{"compound": "ZrTaIr2", "space_group": "P4/mmm", "system": "neutral Zr antisite on the Ta site (Zr_{Ta}), 32-atom simulation cell", "method": "r²SCAN+SOC", "electronic DOS in a window of about ±0.4 eV centered on the Fermi energy [states/eV per atom]": 0.688}
{"compound": "SrAuP(100) surface", "space_group": "I-4m2", "system": "4.3 Å thin film", "method": "hybrid DFT (HSE06)", "theoretical band gap [eV]": 0.00}
{"compound": "BeCdSSe", "space_group": "P3m1", "method": "HISS", "theoretical Eg^dir [eV]": 2.459, "orientationally averaged effective hole mass (harmonic average) [m_0]": 0.460}
{"compound": "Ga2Al3", "space_group": "R-3m", "system": "Pb substitutional on Al (Pb_{Al}) (next to 6 Al and 6 Ga), 1 out of 21", "method": "DFT-PBEsol", "ΔE_sub [eV]": 0.94}
{"compound": "BeHgGeSe4", "space_group": "I-4", "system": "neutral Hg vacancy (V_{Hg}), 35-atom simulation cell", "method": "HISS", "theoretical largest Eg near the Fermi energy [eV]": 1.485, "theoretical gap between the highest occupied and lowest unoccupied levels [eV]": 0.000, "total spin magnetic moment of the cell [μ_B]": 2, "highest spin magnetic moment among all atomic sites [μ_B]": 0.255}
{"compound": "B6P3AsSb2", "space_group": "Cm", "system": "neutral P-on-B antisite (next to 4 P), 36-atom cell, from the pure elements", "method": "hybrid DFT (HSE06)", "remark": "doubtful: it includes the strain energy of another functional's geometry", "E_form [eV]": 3.02}
{"compound": "PtFeO2(11-20) surface", "space_group": "R-3m", "system": "4.2 Å thin film", "method": "DFT (r2SCAN)", "electronic DOS in a window of about ±0.2 eV centered on the Fermi energy [states/eV per atom]": 0.390, "near-EF spin polarization [%]": 52.15, "highest spin magnetic moment among all atomic sites [μ_B]": 3.897}
{"compound": "TaMoIr2Co4", "space_group": "Amm2", "system": "neutral Ta vacancy (V_{Ta}), 32-atom simulation cell", "method": "PBEsol+DMFT", "long-time d-shell moment in the paramagnet (maximum over sites) [μ_B]": 0.651, "maximum instantaneous local moment of a d shell [μ_B]": 1.775}
{"compound": "TaCo6Al", "space_group": "P-6m2", "system": "neutral Al-on-Co antisite (site 2 of 2), 24-atom cell, from the pure elements", "method": "PET-OMat-S (machine-learned potential)", "E_form [eV]": -0.59}
{"compound": "RbNa2Au3Bi2", "space_group": "R-3m", "system": "Sr substituting for Rb, 1 in 4", "method": "MACE-MPA-0 (machine-learned potential)", "ΔE_sub [eV]": -0.90}
{"compound": "LaBiIn2O6", "space_group": "Pmn2_1", "method": "r²SCAN0", "remark": "doubtful: it includes the strain energy of another functional's geometry", "E_mix (ref. BiInO3 and LaInO3, both Pnma) [meV per atom]": 6.803}
{"compound": "LiNbO3-type zinc metastannate", "space_group": "R3c", "system": "Pd substitutional on Sn (Pd_{Sn}), 1 out of 8", "method": "MS1", "remark": "doubtful: it includes the strain energy of another functional's geometry", "ΔE_sub [eV]": 3.81}
{"compound": "Sn3Ge2Si(100) surface", "space_group": "I-4m2", "system": "hydrogen-terminated film, 4.3 Å thick", "method": "DFT (LDA)", "theoretical band gap [eV]": 1.65}
{"compound": "B2 YbIr(110) surface", "system": "13.9 Å thin film", "method": "r²SCAN+SOC", "remark": "doubtful: it includes the strain energy of another functional's geometry", "γ_surf [J/m²]": 1.61}
{"compound": "FeTaNbS6", "space_group": "P1", "method": "BEEF-vdW", "remark": "doubtful", "orientationally averaged effective hole mass (harmonic average) [m_0]": 2.127}
{"compound": "germanium ditelluride(110) surface", "space_group": "I-42d", "system": "10.3 Å thin film", "method": "DFT-PBEsol", "conduction band minimum below the vacuum level [eV]": 4.73}
{"compound": "MgCd5Se4Te2", "space_group": "P3m1", "system": "Bi substitutional on Se (Bi_{Se}) (site 3 of 4), 1 out of 12", "method": "OFR2", "remark": "doubtful: the moment doesn't fit the electron count, so bands are partly filled on this k-mesh", "theoretical largest Eg near the Fermi energy [eV]": 0.380, "theoretical gap between the highest occupied and lowest unoccupied levels [eV]": 0.000}
{"compound": "Ca2Au4AgGa3", "space_group": "P-4m2", "system": "neutral Ga interstitial, 30-atom cell, from the pure elements", "method": "PET-OMAD-S (machine-learned potential)", "E_form [eV]": 0.74}
{"compound": "TiTaCr4", "space_group": "F-43m", "method": "BEEF-vdW", "electronic DOS in a window of about ±0.4 eV centered on the Fermi energy [states/eV per atom]": 0.819}
{"compound": "ZrTaW2C4", "space_group": "P21/m", "method": "DFT-PBEsol", "incompressibility [GPa]": 325}
{"compound": "Sn5Ge9", "space_group": "Imm2", "method": "vdW-DF3-opt1", "electronic DOS in a window of about ±0.4 eV centered on the Fermi energy [states/eV per atom]": 0.099}
{"compound": "Cs2HfF4Cl2", "space_group": "C2/m", "system": "neutral Cl vacancy, 36-atom cell, from the pure elements", "method": "SevenNet-0 (machine-learned potential)", "E_form [eV]": 2.73}
{"compound": "Rb2AgCl7", "space_group": "C2/m", "system": "neutral Ag vacancy (V_{Ag}), 40-site supercell, all Δμ = 0 relative to the elemental phases", "method": "r²SCAN+rVV10", "E_form [eV]": 2.61}
{"compound": "Y6GaSn2", "space_group": "P-62m", "method": "DFT (r2SCAN)", "ΔEf [eV per atom]": -0.65}
{"compound": "Fe4Pt2Pd5Ni5", "space_group": "Cm", "method": "HSE12s", "electronic DOS in a window of about ±0.4 eV centered on the Fermi energy [states/eV per atom]": 0.238, "near-EF spin polarization [%]": -16.46, "highest spin magnetic moment among all atomic sites [μ_B]": 3.727}
{"compound": "V3Mn2Co", "space_group": "P4/mmm", "method": "DFT-PBEsol", "remark": "without LO-TO splitting", "highest phonon wavenumber at q = 0 (without LO–TO splitting) [1/cm]": 335}
{"compound": "MnS2", "space_group": "P-3m1", "method": "LDA (VWN)", "magnetic moment per atom [μB/atom]": 0.95}
{"compound": "lanthanum diselenide", "space_group": "C2/m", "system": "As substitutional on Se (As_{Se}) (next to 4 La and 1 Se), 1 out of 16", "method": "DFT (r2SCAN)", "remark": "doubtful: the cells may differ in a second way, such as a distortion that only some of them made, so their differences needn't come from the stated change", "ΔE_sub [eV]": 1.70}
{"compound": "Rb2FeI4", "space_group": "P2_1", "system": "neutral I vacancy (V_{I}) (site 3 of 4), 28-site supercell, all Δμ = 0 relative to the elemental phases", "method": "MACE-MPA-0 (machine-learned potential)", "E_form [eV]": 2.06}
{"compound": "Ga2Al5GeSb8", "space_group": "C2", "system": "intermediate pair configuration", "method": "DFT (LDA)", "remark": "doubtful: it includes the strain energy of another functional's geometry", "pair association energy (negative favors association) [eV]": 0.011}
{"compound": "Mg5IrPd4(110) surface", "space_group": "P4/mmm", "system": "9.0 Å thin film", "method": "PET-OMAD-S (machine-learned potential)", "γ_surf [J/m²]": 1.31}
{"compound": "2H-copper aluminum oxide", "space_group": "P6_3/mmc", "system": "Pt substitutional on Al (Pt_{Al}), doped with 12.5% platinum", "method": "DFT (r2SCAN)", "unit cell dimension a [Å]": 2.892, "lattice parameter c [Å]": 11.34, "average nearest-neighbor distance at the 6-coordinate dopant site [Å]": 2.074, "volumetric strain based on volume per atom [%]": 3.761}